DFT results

- single gas-phase pair of neutral S and Ar atoms, lowest electronic state found, relative to the separated-atom limit: scalar-relativistic CCSD(T) (remark: not checked against measurements; less sure, as one determinant describes the pair poorly) interaction energy (0.15 Å apart) 10228.1 eV, interaction energy (0.2 Å apart) 5876.1 eV, interaction energy (0.25 Å apart) 3718.0 eV
- clean Si(100)-p(2×2) with buckled dimers, band of the N-C stretch of CH3 bonded to N (mixed with the rock of CH3 bonded to N; N-C stretch of CH2 bonded to C and N; the higher in wavenumber of 2 such; one mode per cell) at the reacting site after the step Hf(NEtMe)4 → Hf(NEtMe)3* + NEtMe*, slab model with a cell area of 1.2 nm²: r2SCAN+rVV10 (remark: the product may have lower forms) mean length of the stretching bonds 1.447 Å, Cartesian force constant between the bond's two atoms (along the bond) 20.7 eV/Å², share of the named motion in the band 26 %
- bare Ru(0001), H2 adsorbed on a full inhibitor layer of acetic acid (bound by AcOH → C2H3O2* + ½ H2; 7.6 per nm²), 1.57 nm² cell, gas at 10 Pa: transition-state theory on r2SCAN+rVV10 (remark: this method missed its lab check on layers' densities and losses; includes a rearrangement of the surface) log10 of the equilibrium fractional coverage by the intact molecule, ignoring reactions (250 °C) -9.6
- copper dialuminide [I4/mcm, no. 140], Cu vacancy (V$_\text{Cu}$): LAK + defect scattering theory (remark: not checked against measurements) residual resistivity in the dilute limit (averaged over directions) 2.38 μΩ cm per at.%
- single gas-phase pair of neutral Rb and Ta atoms, most stable electronic state found within the spin-unrestricted approach: scalar-relativistic r2SCAN expectation value of S² (0.8 Å apart) 2.01, expectation value of S² (0.9 Å apart) 2.01, expectation value of S² (1 Å apart) 2.01, expectation value of S² (1.1 Å apart) 0.00, expectation value of S² (1.2 Å apart) 0.00, expectation value of S² (1.3 Å apart) 6.02
- gaseous PO(OH), name: hydroxooxophosphorus: ωB97X-D3(BJ) harmonic wavenumber (mode 1 of 6 in ascending order) 405 cm-1, harmonic wavenumber (mode 2 of 6 in ascending order) 572 cm-1, harmonic wavenumber (mode 3 of 6 in ascending order) 886 cm-1, harmonic wavenumber (mode 4 of 6 in ascending order) 955 cm-1, harmonic wavenumber (mode 5 of 6 in ascending order) 1315 cm-1, harmonic wavenumber (mode 6 of 6 in ascending order) 3783 cm-1
- gaseous AlEt2Cl⁺, doublet, cation of: chlorodiethylaluminium: ωB97X-D3(BJ) shortest Al-C distance (center to ligand) 1.936 Å, longest Al-C distance (center to ligand) 2.162 Å, Al-Cl distance 2.041 Å, C-Al-C angle 108 degrees, smallest C-Al-Cl angle 110 degrees, largest C-Al-Cl angle 142 degrees
- amorphous mixed oxide of indium, gallium and zinc in the atomic proportions 3:2:1, O atom (neighbours Ga at 1.90 Å (which has 3 O), Ga at 1.90 Å (4 O), In at 2.18 Å (5 O), In at 2.53 Å (6 O); 3.23 Å from the defect) at an O vacancy holding one H (charge 0; as H on metal; the missing O was bonded to 1 Ga and 3 Zn; nearest metals Zn at 1.7 Å, Ga at 1.8 Å, Zn at 2.0 Å, In at 3.2 Å and Ga at 3.5 Å): r²SCAN (remark: a learned potential made the glass; this form is never the stable one in HSE06) net s spin on the atom (in its PAW sphere) 0.004 electrons, net p spin on the atom (in its PAW sphere) 0.062 electrons
- low-density a-InGaZnO$_{4}$ (ρ = 5.53 g/cm³), O atom (bonded to 2 In and 2 Zn; 3.40 Å from the defect) at an O vacancy (charge +2; the missing O was bonded to 2 In and 1 Ga; nearest metals In at 2.5 Å, Ga at 3.0 Å, In at 3.0 Å, Zn at 3.1 Å and In at 3.3 Å): r²SCAN (remark: not checked against measurements; a learned potential made the glass; without the cell's charged background, about 0.2 eV higher per unit of positive charge; with the core hole its sign may differ) initial-state O 1s binding-energy shift (relative to its element's mean in the defect-free film) -0.16 eV, initial-state O 1s binding-energy shift (relative to the same atom without the defect) 0.21 eV
- pristine NiSi(010) in the Pnma setting with b as the smallest lattice parameter, Cl atom (bonded to W, and to Ni of the surface) of intact adsorbed WOCl4, θ = 0.89 nm⁻²: r2SCAN on r2SCAN+rVV10 geometries (remark: the thin slab distorts; the surface is metastable, as it has a lower form; at best metastable, as a reacted form is lower) Bader charge of Cl (ground state) -0.52 e, Bader charge of Cl (with the core hole, counting its charge) -0.02 e, adsorbate's gain of Bader electrons with the core hole (which overstates the charge transfer) 0.72
- amorphous gallium-zinc oxide (5:1 Ga:Zn), O atom (bonded to 3 Ga; 2.50 Å from the defect) at an O vacancy holding one H (charge -1; as H on metal; the missing O was bonded to 2 Ga and 1 Zn; nearest metals Ga at 1.2 Å, Ga at 1.8 Å, Zn at 2.5 Å, Ga at 3.3 Å and Ga at 3.3 Å): LAK on r2SCAN geometries (remark: such values missed their lab check; a learned potential made the glass; metals trap two of the electrons, and in HSE06 such forms are almost never as stable as charge +1) quadrupole coupling C_Q of ¹⁷O 4.98 MHz
- Mo(110) slab with a p(2×1) array of O adatoms in threefold-coordinated hollows (½ monolayer), O atom (bonded to H and O, and to Mo of the surface; donating an H bond to O) of intact adsorbed H2O2, θ = 0.89 nm⁻²: RPBE ΔSCF on r2SCAN+rVV10 geometries (remark: at best metastable, as a reacted form is lower) core-level O 1s binding energy (from the Fermi level, calibrated to one measured line) 533.01 eV
- the gas-phase ligand exchange SiH(CH3)3 + AlCl3 → SiHCl(CH3)2 + Al(CH3)Cl2: ωB97M-V//ωB97X-D3(BJ) (remark: not checked against measurements) reaction enthalpy at 298 K 29.4 kJ/mol, Gibbs energy of reaction at 100 °C and 1 bar 19.4 kJ/mol, Gibbs energy of reaction at 200 °C and 1 bar 17.0 kJ/mol, Gibbs energy of reaction at 300 °C and 1 bar 14.6 kJ/mol, Gibbs energy of reaction at 400 °C and 1 bar 12.3 kJ/mol
- the bcc Mo(110) / CrB-type HfAl(001) junction, listed from the bottom up, matched at 12:5 surface cells, strained by up to 2.6%, close-packed rows parallel: PBEsol (remark: the same calculation in r2SCAN missed its lab check; an idealized interface) work of adhesion (between the lower Mo and the upper HfAl) 4.05 J/m²
- gaseous V(O)Me⁺, doublet, cation of: methyloxovanadium: ωB97X-D3(BJ) Hirshfeld charge on the V atom 1.09 e, Hirshfeld charge on the O atom -0.17 e, Hirshfeld charge on the methyl ligand 0.08 e, Hirshfeld spin population on the V atom 1.14, Hirshfeld spin population on the O atom -0.12, Hirshfeld spin population on the methyl ligand -0.03
- aqueous cleavage of the Si-Si bond of Si(OSiH3)3-SiH3 (a cluster model of silicon under its native oxide) by F⁻, plus 3 explicit H2O, etchant conc. 1 M, proceeding associatively: r2SCAN-D4/SMD//B3LYP-D4 (remark: this method missed its lab check) Gibbs energy barrier at 25 °C (largest rise from the reactants or any minimum reached first) 68.0 kJ/mol, log10 of the Eyring rate per bond in s⁻¹ (25 °C, 1 mol/L of etchant) 0.9